{"formula": "Al2In2P3Sb", "sg": "R3m", "xc": "DFT-HSE06", "volume [Å3/atom]": 25.1}
{"formula": "Cd3MgS3Se", "sg": "P3m1", "case": "at 1 GPa", "xc": "DFT-r2SCAN", "volume [Å3/atom]": 25.1}
{"formula": "SnHgPb2S4", "sg": "Pmm2", "xc": "BEEF-vdW", "volume [Å3/atom]": 26.0}
{"formula": "Sr3BaNa4As4", "sg": "P-43m", "xc": "DFT-HSE06", "volume [Å3/atom]": 32.1}
{"formula": "TlLaNa2I6", "sg": "R3", "case": "at 2 GPa", "xc": "DFT-r2SCAN", "volume [Å3/atom]": 38.8}
{"formula": "ordered Ta0.8Nb0.2W", "sg": "P4/mmm", "xc": "DFT-r2SCAN", "volume [Å3/atom]": 16.8}
{"formula": "ScMo5", "sg": "C2/m", "case": "at 12 GPa", "xc": "DFT-HSE06", "volume [Å3/atom]": 15.3}
{"formula": "PtAg2F6", "sg": "R-3", "xc": "WC", "volume [Å3/atom]": 14.4}
{"formula": "Bi3SbSe2Te4", "sg": "Pm", "xc": "PBEsol+D3(BJ)", "volume [Å3/atom]": 29.6}
{"formula": "Sr3Al2As4", "sg": "C2/c", "case": "at 1 GPa", "xc": "DFT-PBEsol", "volume [Å3/atom]": 25.8}
{"formula": "Ti3WSi3Ge", "sg": "Pm", "xc": "PET-OMat-S (machine-learned potential)", "volume [Å3/atom]": 15.2}
{"formula": "InWO4", "sg": "Cmmm", "case": "+2% biaxial strain in the (001) plane", "xc": "TPSS", "volume [Å3/atom]": 12.7}